First-principles data

orthorhombic Ge1 Hg1 Li2 O4 (#20), -1.5% strain applied along the [010] axis; PBEsol; maximum distance from Hg to its first-shell neighbors 2.294 angstrom; mean transverse normal strain 0.536 %